Calculated properties

monoclinic cadmium metasilicate (temperature: 300) was studied in r2SCAN+rVV10, where its r2SCAN BTE 4ph share of heat-carrying phonon scattering at T = 300 K equals 14.8 % and its κ-weighted median phonon MFP (r2SCAN, BTE, 300 K) equals 15.7 nm.
Within HSE, Ga<sub>2</sub>GeSe (P-3m1) is found to have a calculated energy gap of 0.00 eV.
Li2CaSi (Fm-3m) was studied in HSE, where its calculated E<sub>g</sub>^dir equals 0.37 eV.
Within r2SCAN+rVV10, AlSbB<sub>2</sub>O<sub>6</sub> (22-1) (C2/c) is found to have a surface energy γ of 0.55 J/m².